Simulation summary

We ran DFT (r2SCAN) on the Mn_{Ru} defect (site 3 of 3) in Ru₆RhAl₇ intermetallic [P4/mmm] (16.7% Mn) and found that its average DOS within approximately ±0.4 eV of the Fermi level is 0.597 states/eV per atom, its near-E_F spin polarization is -7.84 %, its total spin magnetic moment of the cell is 2.998 μ_B and its largest single-site spin moment (m_max) is 3.180 μ_B. When the Ir_{Co} defect in Ta₂Co intermetallic [I4/mcm] (1 in 8) is calculated with SevenNet-0 (machine-learned potential), the substitution energy E_sub is -0.46 eV. We ran BEEF-vdW on the vanadium thallium fluoride VTl₂F₄ [I4/mmm] and found that its net magnetic moment μ is 0.41 Bohr magnetons per atom. We ran PET-OMat-S (machine-learned potential) on Co₂Ni₂Cu₃ intermetallic [R3m] and found that its Voigt–Reuss–Hill shear modulus is 73.79 GPa, its E_Hill is 193.9 GPa, its single-crystal elastic constant C11 is 305.2 GPa, its single-crystal elastic constant C12 is 123.0 GPa, its single-crystal elastic constant C13 is 98.56 GPa and its single-crystal elastic constant C33 is 311.6 GPa. When the (11-20) surface of Cu3Al4 [R3m] (6.8 Å film) is calculated with DFT (PBEsol), the workfunction is 4.29 eV. We ran PBEsol+DMFT on spinel GeCu2O4 [I41/amd] and found that its maximum PM-phase persistent d-shell moment is 0.857 μ_B and its highest instantaneous on-site magnetic moment of the d electrons is 0.939 μ_B. We ran rVV10 on the neutral V_{Se} defect in TiSn₃S₆Se₂ [P-3m1] (36-atom cell) and found that its mean radial shift ⟨Δr⟩ of the defect's first neighbours (negative if inward) is -0.005 Å and its maximum host-atom displacement Δr_max is 0.723 Å. When the neutral V_{Fe} defect in CaTi2O4-type FeCr₂O₄ (42-atom cell, from the pure elements) is calculated with DFT (r2SCAN), the formation energy is -0.54 eV.